Calculated properties

HISS + one-dimensional multiphonon theory with HSE06 coupling gives Sc on Sn's site in rutile SnO2 (P42/mnm) (net spin 1 μB at charge 0 and 0 μB at charge -1) (remark: the carrier changes its orbital on the way; other routes probably dominate; such values missed their lab check badly, and real capture can be far faster) a direct multiphonon-emission cross section for conduction-band electron capture at 300 K, q = 0 of 7.6e-24 cm².
r2SCAN meta-GGA predicts that N vacancy close to the GaN(11̄00)/Si₃N₄ interface (3.4 Å into the GaN from interface 2, site bonded to 4 Ga) (remark: one site in one model; shallow levels aren't counted) has a stable charge state q at EF = EV (GaN) of 1 e and a q(EF = E_CBM), GaN of 0.00 e.
PBEsol on rescaled r2SCAN geometries gives an unsupported Ø 0.56 nm nanowire with [110] axial orientation, made of zirconium trialuminide (Al₃Zr) (I4/mmm) (D0_23, 8-atom axial repeat (Al₆Zr₂), T = 300 K, axial transport) (remark: not checked against measurements; partly reconstructed from the ideal cut) a ballistic quantum conductance at ΔEF = -0.2 eV of 3.52 G₀, a ballistic quantum conductance at ΔEF = -0.1 eV of 2.73 G₀, a ballistic quantum conductance at ΔEF = +0.1 eV of 2.98 G₀ and a ballistic quantum conductance at ΔEF = +0.2 eV of 3.00 G₀.
DD-PBE0 on HSE06 geometries gives a B(Ga)-Mg(Ga) pair in wurtzite gallium(III) nitride (charge 0, spin 1/2, about C1 symmetry, nucleus: N with 3 Ga at 1.93 to 1.94 Å, with the most spin) an isotropic ¹⁴N hfcc of 28.9 MHz, an axial part b of the ¹⁴N hyperfine interaction (A∥ = a_iso + 2b) of 37.1 MHz, a quadrupolar coupling constant CQ for nitrogen-14 of 4.38 MHz and a site spin magnetisation (Voronoi-cell integration) of 0.808 electrons.
PBEsol on r2SCAN geometries predicts that Y on Al's site in OsAl (Pm-3m) (rich limits set by the pure elements or spontaneous vacancies, ignoring other compounds) (remark: not checked against measurements) has an Y impurity formation energy in the Os-rich limit, referenced to bulk Y of 1.24 eV and an Y impurity formation energy in the Al-rich limit, referenced to bulk Y of 1.95 eV.
r2SCAN on PBEsol geometries predicts that oxygen atoms inserted at random interstitial positions in dicobalt silicide (Co₂Si) (Pnma) (12.0 per 100 host sites, ferromagnetic initial configuration) (remark: any ferromagnetism of this host is weak, and may not be real; this functional tends to overestimate metals' moments) has a Fermi-level DOS per atom of 0.46 states/(eV atom).
LAK on r2SCAN geometries predicts that an In atom (with a share of the trapped electrons; neighbours O at 2.16, 2.23, 2.25, 2.37 and 2.56 Å; nearest metal Zn at 2.91 Å; 3.02 Å from the defect) at interstitial H (charge -1; as a hydroxyl; nearest metals In at 2.4 Å, In at 2.5 Å, Zn at 2.6 Å, Zn at 2.8 Å and In at 3.0 Å) in amorphous indium-zinc oxide (1:3 In:Zn) (remark: such values missed their lab check, which had only other elements; a learned potential made the glass; it may ionize in a larger cell; metals trap two of the electrons, and in HSE06 such forms are almost never as stable as charge +1) has a C_Q(¹¹⁵In) of 128 MHz and an asymmetry parameter η of the electric field gradient tensor of 0.18.
r2SCAN+rVV10 gives the etch step (*Ge)2GeI2 → the surface without it + GeI2(g) (GeI2 leaving; once the site has reacted with 1 HI) on germanium (100) surface in the 2×1 reconstruction with one hydrogen atom at each end of every dimer (A_cell = 1.28 nm²) (remark: the saddle may be that of another motion; so low a frequency is only rough) a lower bound on the magnitude of the TS imaginary frequency of 28 cm⁻¹.
RPBE//r2SCAN+rVV10 gives the etch step (*O)2Si(OH)2 + H2O(g) + H2O(g) → (*O)Si(OH)3 + *OH + H2O(g) (H2O breaking the Si-O back bond, with a second H2O as the proton's relay; once the site has reacted with 1 H2O) on amorphous SiO2 with 1.4 free OH per nm² (at the Si that starts bonded to O at 1.61, O at 1.63, O at 1.63 and O at 1.64 Å, whose 1.61 Å bond breaks, 1.45 nm² cell) (remark: not checked against measurements; one patch of a glass that a learned potential made; one site of one small amorphous model; the surface is metastable, as it has a lower form) a coadsorption energy E_coads of both reactant molecules (negative = bound) of -1.31 eV, a reaction energy ΔEr (free reactants → free products) of 0.15 eV, a net energy change from separated reactants to separated products at the best site located of -0.27 eV and a relative energy of the adsorbed product state (separated reactants = 0) of 0.12 eV.
r2SCAN+rVV10 gives a freestanding (100)-oriented ZrO₂ thin film 6 cation layers thick, cut from the ferroelectric orthorhombic Pca2_1 phase (polarization along c, H₂O adsorbed on both sides, 4 per side per 26 Å² surface cell) (remark: this method missed its lab check; the bare film is only metastable) an E_ads per H₂O on the clean slab (negative if exothermic) of -1.134 eV.
G0W0@ωB97X-D3(BJ)//ωB97X-D3(BJ) gives gaseous Al(iBu)3 (name: triisobutylaluminium (TIBA)) (remark: not checked against measurements) a binding energy of occupied level 14, counted from the highest, with levels of like energy grouped of 22.2 eV and a binding energy of occupied level 15, counted from the highest, with levels of like energy grouped of 25.1 eV.
rev-vdW-DF2 predicts that the reaction C2H2* → 2 CH* on Sc/Si-terminated ScSi(010) (axes c < a < b) (remark: not checked against measurements) has a reaction energy with each species adsorbed separately of 0.28 eV.